Crystal, Space group, Case, Functional, Remark, Result
cubic Cr3 Si1, No. 225, "+3% (110) biaxial strain, out-of-plane dimension fixed", DFT-PBE, doubtful, DOS near E_F (about ±0.2 eV) 0.734 states/eV per atom; mean magnitude of the group velocity on the Fermi surface 2.159 10⁵ m/s; spin polarization near E_F -75.31 %; maximum spin magnetic moment on a single atom 1.638 μB; E(ε) − E(0) 25.82 meV atom⁻¹; avg. in-plane stress (+ = tension) 11.06 GPa
hexagonal Ga3 N8 V3, No. 174, uniaxial [0001] strain of +3%, SCAN, -, theoretical minimum vertical band gap 0.774 eV
monoclinic O6 Sn1 Ti2, No. 5, -, DFT-PBEsol, -, cell volume per atom 18.5 Å^3/atom
Ge9Si, I-4m2, -1.2% biaxial strain in the (001) plane, PET-OMat-S (machine-learned potential), -, cell volume per atom 23.2 Å^3/atom